Q: What does HSE06 ΔSCF on r2SCAN+rVV10 geometries give for an N atom (in C8H24N4Ta; bonded to 2 C and Ta, and to Hf of the surface) of the adsorbed product of the step O-H* + Ta(NMe2)5 → O-Ta(NMe2)4* + HNMe2 on OH-terminated m-HfO2(-111) (terminal OH: 2.3 nm⁻², bridging OH: 2.3 nm⁻²) (at a coverage of 0.76/nm²) (remark: its lab check passed, but had no case like this; the product may have lower forms)?
A: The EB(N 1s) (adsorbate-free surface E_vac = 0, calibrated to one experimental line) is 402.90 eV.